Computed values

- germanium disulfide (GeS2), In dopant on a Ge site (InGe) in a sheet, dopant: In, 12.5%: LDA vacuum work function 5.6 eV
- RhSb2Se8 (P-1): r²SCAN DOS within ~0.4 eV of EF 0.313 states/eV per atom
- MoAl5(10-10) surface (P6_322), 4.2 Å thin film: LDA computed bandgap energy 0.0 eV
- alpha-alumina (R-3c), neutral missing Al atom (VAl), supercell size: 40 atoms, chemical potential limit: Al-rich: PBEsol (remark: doubtful: it includes the strain energy of another functional's geometry) formation enthalpy 12.1 eV
- ScCu2InO4(010) surface (C2/m), 4.9 Å thin film: PBEsol+U VBM depth below vacuum 4.5 eV
- Bi2Sb2SeSTe4 (Cm): r²SCAN electron band mass 0.16 m_e
- marcasite ruthenium diphosphide, Ge dopant on a P site (GeP), dopant: Ge, 6.25%: r2SCAN+rVV10 computed width of the largest electronic gap close to EF 0.327 eV, computed ε(lowest unoccupied) − ε(highest occupied) 0.000 eV; vs expt.: undoped RuP2 (Pnnm): optical gap = 1.0 eV (298 K, approximate, sintered sample, diffuse reflectance)
- FeCoP (P-62m): LDA (remark: doubtful: the average over energy may be far from the value at the Fermi level itself, and can even change the other way) DOS within ~0.4 eV of EF 0.733 states/eV per atom, spin polarization near EF -51.76 %
- Al3InGa2P3As3 (Cm), Sn dopant on a P site (SnP) (site 1 of 2), 1 out of 9: r²SCAN (remark: doubtful: it includes the strain energy of another functional's geometry) substitution energy E_sub 2.5 eV
- CdZnSeTe (P3m1): PBE a 4.353 Å, c 14.38 Å
- ZnCd2Hg3S3Te3(010) surface (Cm), 19.5 Å thin film: r²SCAN VBM depth below vacuum 5.4 eV
- Al2Cu(11-20) surface (P-3m1), 4.3 Å thin film: PBEsol (remark: doubtful) vacuum work function 4.3 eV
- alpha′-FeCo(110) surface, 7.9 Å thin film: MEAM (force field) surface energy per unit area 2.5 J m⁻²
- Hf2SnS6, neutral missing S atom (VS) (next to 3 Hf) in a sheet, supercell of 27 atoms: PBEsol out-of-plane distance between the outermost atoms 3.106 Å, average outward displacement of the defect's nearest neighbors 0.311 Å, largest host-atom relaxation distance 0.511 Å
- NiAs-type CrTe (P63/mmc), (10-10) surface, 3.5 Å film: LDA DOS within ~0.2 eV of EF 0.355 states/eV per atom, spin polarization near EF 62.40 %, maximum atom-resolved spin moment 4.073 μ_B
- WMoSe2Te2 (P-6m2), Bi dopant on a Te site (BiTe), biaxial ε∥ = +1.2% on (0001), 12.5% Bi: r2SCANh (remark: doubtful: the k-mesh, or the interpolation on it, may be too coarse) total magnetization of the cell 0.000 μ_B, maximum atom-resolved spin moment 0.000 μ_B